Calculations on a (0001) slab of CuSn$_2$Sb$_3$ (#156) with r²SCAN+rVV10 (remark: perhaps lowered by a distortion) yield a γ$_{surf}$ of 0.4 J m-2.

Calculations on a (21$\bar{3}$1) slab of Sm$_6$OsO$_{12}$ (#148) with r²SCAN yield a γ$_{surf}$ of 0.9 J m-2.

With r²SCAN, we obtain for the (02-21) surface of Ga3O3(AsO4) (R3m) (remark: may be polar) a γ$_{surf}$ of 1.3 J m-2.

Calculations on a (001) slab of AgAl$_3$As$_2$Se$_2$ (#115) with r²SCAN (remark: may be polar) yield a γ$_{surf}$ of 1.0 J m-2.

Calculations on a (10$\bar{1}$0) slab of Y$_{10}$Ge$_3$Si$_3$ (#189) with r²SCAN yield a γ$_{surf}$ of 1.4 J m-2.

With r²SCAN, we obtain for a (110) slab of AgZn$_2$InS$_4$ (#121) a γ$_{surf}$ of 0.5 J m-2.

With r²SCAN, we obtain for the (001) surface of RbCa2Nb3O10 (P4/mmm) a γ$_{surf}$ of 0.2 J m-2.

With r²SCAN+rVV10, we obtain for a (100) slab of zinc-blende CdS (#216) a γ$_{surf}$ of 0.7 J m-2.

With r²SCAN, we obtain for the (100) surface of Y3Ru2Ga9 (Immm) a γ$_{surf}$ of 1.4 J m-2.

Calculations on a (010) slab of PbZrO$_4$ (#18) with r²SCAN yield a γ$_{surf}$ of 1.3 J m-2.

With r²SCAN, we obtain for a (110) slab of SrNb$_2$O$_6$ (#62) a γ$_{surf}$ of 1.0 J m-2.

With r²SCAN, we obtain for the (010) surface of Ca7SnN6 (Ibam) a γ$_{surf}$ of 1.2 J m-2.

With r²SCAN, we obtain for a (010) slab of Sr$_4$GaON$_3$ (#61) a γ$_{surf}$ of 0.6 J m-2.

With r²SCAN, we obtain for a (310) slab of BaSr$_3$O$_4$ (#221) a γ$_{surf}$ of 0.7 J m-2.

With r²SCAN, we obtain for a (310) slab of MgNi$_4$Al$_8$ (#139) (no spin) a γ$_{surf}$ of 1.7 J m-2.

With r²SCAN, we obtain for a (001) slab of Ce$_5$Nb$_2$O$_{12}$ (#12) a γ$_{surf}$ of 1.1 J m-2.

Calculations on a (10$\bar{1}$1) slab of Nb$_2$SiC (#194) with r²SCAN yield a γ$_{surf}$ of 2.3 J m-2.

Calculations on the (111) surface of SrSc2Te4 (Pnma) with r²SCAN yield a γ$_{surf}$ of 0.6 J m-2.

Calculations on a (0001) slab of Zr$_2$CS MAX phase with GGA-PBEsol yield a γ$_{surf}$ of 1.8 J m-2.

With r²SCAN, we obtain for a (312) slab of Fe$_6$CoSi (#123) a γ$_{surf}$ of 2.6 J m-2.

Calculations on the (120) surface of AgCu2PS4 (Pmn21) with r²SCAN+rVV10 yield a γ$_{surf}$ of 0.4 J m-2.

Calculations on the (111) surface of L12 YPd3 (Pm-3m) with r²SCAN yield a γ$_{surf}$ of 1.5 J m-2.

Calculations on a (310) slab of Hf$_2$CuSi$_2$ (#127) with r²SCAN yield a γ$_{surf}$ of 1.8 J m-2.

Calculations on a (010) slab of SrTi$_2$O$_5$ (#63) with r²SCAN yield a γ$_{surf}$ of 0.7 J m-2.